formula & symmetry & system & theory & remark & result \\
\hline
m-ZrO$_{2}$ & - & fluorine–silicon complex (F$_{\mathrm{O}}$–Si$_{\mathrm{Zr}}$), most favourable atomic arrangement for each defect charge & HSE06 hybrid DFT & not checked against measurements & formation enthalpy change ΔH$_{f}$ of the defect (q = +1, E$_{F}$ = E$_{VBM}$) at -1.5% hydrostatic volumetric strain -56 meV; formation enthalpy change ΔH$_{f}$ of the defect (q = +1, E$_{F}$ = E$_{VBM}$) at +1.5% hydrostatic volumetric strain 34 meV; change in defect formation energy at -2% biaxial strain in the (001) plane for charge state +1, with the Fermi level at the VBM -544 meV; change in defect formation energy at +2% biaxial strain in the (001) plane for charge state +1, with the Fermi level at the VBM 271 meV; ΔE$_{f}$ (q = +1, E$_{F}$ = E$_{VBM}$) at -1% strain under uniaxial stress along [100] -64 meV; ΔE$_{f}$ (q = +1, E$_{F}$ = E$_{VBM}$) at +1% strain under uniaxial stress along [100] 64 meV \\
Ru(0001) with adsorbed (CH3)2NNH2 & - & - & rev-vdW-DF2 & this method missed its lab check on binding energies & G$_{ads}$ (harmonic), 10 Pa, 200 °C -0.43 eV; G$_{ads}$ (harmonic), 10 Pa, 300 °C -0.16 eV; G$_{ads}$ (harmonic), 10 Pa, 400 °C 0.11 eV \\
Ga-site W with added H close to the a-HfO$_{2}$/a-InGa$_{3}$Zn$_{2}$O$_{8}$ interface & - & distance from interface 1 into the amorphous InGa$_{3}$Zn$_{2}$O$_{8}$: 4.0 Å & r2SCAN meta-GGA & one site in one model; includes a wider rearrangement of the stack; not checked against measurements & DFT reaction energy of passivation against H$_{2}$ molecules, E$_{F}$ at mid-gap in amorphous InGa$_{3}$Zn$_{2}$O$_{8}$ (negative values exothermic) -1.96 eV \\
gaseous GaH3(PMe3) & - & name: trihydrido(trimethylphosphine)gallium & binary-encounter-Bethe (BEB) theory on Hartree-Fock orbitals with an ωB97M-V threshold & not checked against measurements & electron-impact TICS at 10 eV 0.290 Å²; electron-impact TICS at 12 eV 1.44 Å²; electron-impact TICS at 15 eV 3.12 Å²; electron-impact TICS at 20 eV 6.72 Å²; electron-impact TICS at 30 eV 11.9 Å²; electron-impact TICS at 50 eV 15.9 Å² \\
gaseous Rh(EtCp)(chd) & - & 10 Pa in 100 Pa of N2, chd: 1,3-cyclohexadiene & unimolecular rate theory on PBE0-D3(BJ) & the same calculation in ωB97M-V missed its lab check on main-group rates; faster routes may be missing; the fastest channel needs a change of spin, so may be far slower & log10 of an upper bound on the total one-step unimolecular decomposition rate in s⁻¹ at 100 °C -25.1; log10 of an upper bound on the total one-step unimolecular decomposition rate in s⁻¹ at 200 °C -15.3; log10 of an upper bound on the total one-step unimolecular decomposition rate in s⁻¹ at 300 °C -8.9; log10 of an upper bound on the total one-step unimolecular decomposition rate in s⁻¹ at 400 °C -4.4; temperature at which the upper bound on the total single-step unimolecular decomposition rate constant reaches 0.01 s⁻¹ 470 °C \\
the reaction Ir(acac)(CO)2* → Ir(CO)2* + acac* on Ir(211) & - & acac: acetylacetonate & rev-vdW-DF2 & the barrier may be too low, as DFT didn't follow the whole path & Ir–O distance in the transition state, breaking bond 2.85 Å; absolute value of the transition-state imaginary frequency, frozen slab 42 1/cm; transition-state net Bader charge of the adsorbate -0.47 e; zero-point vibrational energy correction to the forward reaction barrier -0.01 eV \\
Cu2O(100) with 5.6 bridging OH per nm² (a model of copper's native oxide) & - & trichloro(cyclopentadienyl)hafnium adsorbed, 1.43 nm² cell, gas at 10 Pa & transition-state theory on HSE06-D3(BJ)//r²SCAN+rVV10 & not checked against measurements; includes a rearrangement of the surface & log10(equilibrium coverage) of the molecularly adsorbed species at 250 °C, as a fraction of sites and with reactions neglected -0.3 \\
iodine adatom layer on (110)-oriented tetragonal-phase MoSi$_{2}$ with Mo/Si surface termination & - & surface cell area 1.25 nm² & rev-vdW-DF2 & not checked against measurements & E$_{f}$ per adsorbate at 0.8 nm⁻² (average, referenced to I2(g)) -1.77 eV; E$_{f}$ per adsorbate at 1.6 nm⁻² (average, referenced to I2(g)) -1.79 eV; E$_{f}$ per adsorbate at 2.4 nm⁻² (average, referenced to I2(g)) -1.79 eV; E$_{f}$ per adsorbate at 3.2 nm⁻² (average, referenced to I2(g)) -1.80 eV; E$_{f}$ per adsorbate at 4.0 nm⁻² (average, referenced to I2(g)) -1.80 eV; E$_{f}$ per adsorbate at 4.8 nm⁻² (average, referenced to I2(g)) -1.81 eV \\
thiophene adsorbed on α-cristobalite SiO2(101) with 4.9 single silanols per nm² & - & coverage 0.61 per nm², intact & r²SCAN+rVV10 & - & d$_{min}$(H···S) for O-H···S hydrogen bonds donated by the surface 2.58 Å \\
aqueous reaction of the HF$_{2}$⁻ ion with Sn(OH)$_{3}$-NHSn(OH)$_{3}$ (a model cluster for the oxidised surface of tin nitride) that breaks the Sn–N bond & - & 3 additional explicit H₂O, etchant at 1 mol L⁻¹, path starting with binding of the new group at the metal center & r²SCAN-D4/SMD//B3LYP-D4 & this method missed its lab check; includes the metal's uptake of water; the metal may hold too few waters; forms with a further bridge, which can be much lower, were left out & ΔG of the reactant complex vs. separated reactants (25 °C) -122.2 kJ mol⁻¹; relative Gibbs energy of TS1 (Sn-F bond forming and H transfer, 25 °C, separated reactants taken as zero) -112.3 kJ mol⁻¹; ΔG of the first intermediate (bond unbroken, new non-aqua ligand on the metal) vs. separated reactants at 25 °C -153.7 kJ mol⁻¹; ΔG$_{TS2}$ (Sn-F bond forming + H transfer, T = 25 °C, relative to the free reactants) -94.3 kJ mol⁻¹; G(INT2) − G(separated reactants) at 25 °C (bond intact, new non-aqua ligand on the metal) -152.6 kJ mol⁻¹; ΔG(TS3, Sn–N cleavage) vs. separated reactants at 25 °C -92.9 kJ mol⁻¹ \\
aqueous half-reaction [SnF(H2O)5]³⁺ + 2 e⁻ ⇌ [SnF(H2O)3]⁺ + 2 H2O & - & - & LC-ωPBE-D3(BJ)/SMD//B3LYP-D4 with no outer waters and a literature proton hydration energy & the same calculation in ωB97M-V/SMD missed its lab check; the method's mean absolute error on like measurements is 0.44 V & E⁰ vs. standard hydrogen electrode 0.92 V \\
single gas-phase pair of neutral He and Mg atoms & - & vs. E$_{cm}$, classical scattering on the repulsive part of V(r), lowest state found & scalar-relativistic Hartree-Fock & not checked against measurements & momentum-transfer cross section at 100 eV 1.09 Å²; momentum-transfer cross section at 300 eV 0.409 Å²; momentum-transfer cross section at 1000 eV 0.122 Å²; momentum-transfer cross section at 3000 eV 0.0347 Å² \\
CsCl-type CuY & - & geometry optimized at the r²SCAN level & LAK & - & Sharvin conductance per unit area through the (001) plane 0.606 ×10¹⁵ S/m²; Sharvin conductance per unit area through the (110) plane 0.673 ×10¹⁵ S/m²; Sharvin conductance per unit area through the (111) plane 0.700 ×10¹⁵ S/m² \\
gas-phase ion-pair formation e⁻ + ZrF2(NMe2)2 → ZrF2(NMe2)⁺ + NMe2⁻ + e⁻ & - & - & ωB97M-V//ωB97X-D3(BJ) & not checked against measurements & thermodynamic threshold (T = 0 K) 9.94 eV \\
transition state of the gas-phase silylation MoO2(acac)2 + SiH4 → MoO2(SiH3)(acac) + Hacac & - & singlet path; Hacac: acetylacetone (enol), acac: acetylacetonate & ωB97X-V & - & length of the forming H–O bond 1.39 Å; Mayer bond index for the forming H-O bond 0.25 \\
In-site Mg with added H close to the a-HfO$_{2}$/a-In$_{3}$GaZn$_{2}$O$_{8}$ interface & - & distance from interface 1 into the amorphous In$_{3}$GaZn$_{2}$O$_{8}$: 3.2 Å & HSE06 hybrid DFT & one site in one model; shallow levels aren't counted & equilibrium charge state for E$_{F}$ = E$_{VBM}$ of a-In$_{3}$GaZn$_{2}$O$_{8}$ 2 e; stable defect charge for the Fermi level at the bottom of the conduction band of amorphous In$_{3}$GaZn$_{2}$O$_{8}$ 0.00 e \\
product complex of the gas-phase ligand exchange Rh(Me-amd)(CO)2 + AlH3 → RhH(CO)2 + AlH2(Me-amd) & - & singlet; Me-amd: N,N'-dimethylacetamidinate & ωB97M-V//ωB97X-D3(BJ) & not checked against measurements & H − H(separated reactants) at 298 K -252.0 kJ mol⁻¹ \\
3C-SiC & - & vacancy–vacancy complex (V$_{\mathrm{C}}$–V$_{\mathrm{C}}$), 3C polytype, charge state +1, S = 1/2, approximately Cs symmetry & PBEsol on HSE06 geometries & - & net unpaired spin on all carbon atoms combined 0.35 electrons; net unpaired spin on all silicon atoms combined 0.65 electrons \\
CsCl-type CuPd & - & (110)-oriented single crystal, current in the (110) plane at 90° to [001], completely diffuse boundary scattering at the surfaces & r²SCAN + a Boltzmann size-effect model & not checked against measurements; its bulk resistivity comes from a calculation that missed its lab check & electrical resistivity as a 5 nm thin film at 295 K 7.40 uOhm cm; electrical resistivity as a 10 nm thin film at 295 K 5.73 uOhm cm; electrical resistivity as a 20 nm thin film at 295 K 4.77 uOhm cm \\
reactant complex of the gas-phase oxidative addition MoCp(CO)(NO) + H2O → MoHCp(OH)(CO)(NO) & - & multiplicity = 1 & PW6B95-D3(BJ)//ωB97X-D3(BJ) (ωB97X-V for some structures) & not checked against measurements & H − H(separated reactants) at 298 K -88.4 kJ mol⁻¹ \\
rutile TiO$_{2}$ codoped with 1 Zn_Ti and 2 F_O per 8 f.u. & - & lowest arrangement found, stress-free, space group C2/m, the ideal rutile cell's axes a ≤ b, single domain at 0 K and fixed strain & r²SCAN+rVV10 with PBEsol's Born charges and ε∞ & this method missed its lab check; undoped rutile TiO2 comes out much too soft & static relative permittivity ε$_{r}$ (lowest principal value) 45.1; middle eigenvalue of the static dielectric tensor 106; static relative permittivity ε$_{r}$ (maximum principal value) 173 \\
C_i in an Ru(0001)/a-HfO$_{2}$/Ru(0001) stack & - & 1.0 Å from the terminating plane of the electrode at interface 1, density per area 10.5×10¹³ cm⁻² & DFT (PBEsol) & one site in one model; not checked against measurements & formation energy at the electrode's Fermi level (against graphite) 0.01 eV \\
NbSi$_{2}$ & P6$_{2}$22 & [0001](01$\bar{1}$0) slip, interplanar spacing 0.66 Å at the slip plane & RPBE on r²SCAN geometries & not checked against measurements & unstable SFE with out-of-plane relaxation only 2839 mJ/m² \\
C-covered Rh(111) surface (atomic C adlayer) & - & surface cell area 1.01 nm² & rev-vdW-DF2 & a forced packing, past saturation & average formation energy per adsorbate at a coverage of 13.9 nm⁻², relative to gas-phase CH$_{4}$ and H$_{2}$ 2.83 eV \\